Simulation summary

## (100) TaNb$_2$Mo$_5$ surface in I4/mmm, No. 139, 11.2 Å thick layer
hybrid DFT (HSE06) results
remark: doubtful: it includes the strain energy of another functional's geometry
surface energy: 3.04 J/m2

## (001) KTcO$_3$ surface in P2$_1$/m, No. 11, 6.5 Å thick layer
hybrid DFT (HSE06) results
calculated smallest direct gap: 2.676 eV